Within r2SCAN+rVV10, H2 adsorbed on O-MoOF3*-bearing amorphous HfO2 surface with 6.7 OH per nm², made by O-H* + MoOF4 → O-MoOF3* + HF (surface cell area 1.19 nm²) (remark: one patch of a glass that a learned potential made; the precursor's own reaction is doubtful) is found to have a difference in cell dipole moment, after minus before adsorption (positive if its positive end points outward) of 0.00 e Å, a zero-point energy correction to the adsorption energy of 0.06 eV and a harmonic adsorption entropy at 250 °C and 1 bar of -77 J/(mol K).
Within r2SCAN+rVV10, bis(ethylbenzene)molybdenum adsorbed on a-SiO2 in the dried state (surface concentration of free OH: 1.4/nm²) with Si sites that are strained and exposed (surface cell area 1.45 nm²) (remark: one patch of a glass that a learned potential made; the slab has a lower form) is found to have a difference in cell dipole moment, after minus before adsorption (positive if its positive end points outward) of 0.91 e Å, a zero-point energy correction to the adsorption energy of 0.10 eV and a harmonic adsorption entropy at 250 °C and 1 bar of -212 J/(mol K).
H2 adsorbed on a full inhibitor layer of CF3COOH (bound by CF3COOH → C2O2F3* + ½ H2; 6.3 per nm²) on bare Ru(0001) (1.57 nm² cell) was studied in r2SCAN+rVV10, where its difference in cell dipole moment, after minus before adsorption (positive if its positive end points outward) equals 0.03 e Å, its change in work function upon adsorption equals -0.05 eV, its zero-point energy correction to the adsorption energy equals 0.14 eV and its harmonic adsorption entropy at 250 °C and 1 bar equals -121 J/(mol K).
Tricarbonyl(trimethylenemethane)ruthenium adsorbed on (2×1)-O/W(110) with 1/2 ML of O at 3-fold sites (surface cell area 1.13 nm²) was studied in r2SCAN+rVV10 (remark: a bond of the adsorbed molecule is much longer than in the gas; a lower, reacted state exists), where its difference in cell dipole moment, after minus before adsorption (positive if its positive end points outward) equals 0.19 e Å, its change in work function upon adsorption equals -0.33 eV, its zero-point energy correction to the adsorption energy equals -0.02 eV and its harmonic adsorption entropy at 250 °C and 1 bar equals -221 J/(mol K).
Within r2SCAN+rVV10, H2 adsorbed on β-Si3N4(0001) with 6.0 OH and 6.0 NH per nm², carrying the product of O-H* + Mo(NtBu)2(NMe2)2 → O-Mo(NtBu)2(NMe2)* + HNMe2 (surface cell area 1.50 nm²) (remark: the precursor's own reaction is doubtful; the slab has a lower form) is found to have a difference in cell dipole moment, after minus before adsorption (positive if its positive end points outward) of -0.35 e Å, a zero-point energy correction to the adsorption energy of 0.05 eV and a harmonic adsorption entropy at 250 °C and 1 bar of -73 J/(mol K).